{"formula": "Sc6P3As2Sb", "sg": "P-1", "case": "Mg substituting for Sc (next to 2 As, 3 P and 1 Sb), 1 in 18", "xc": "DFT-PBEsol", "substitutional energy [eV]": 2.43}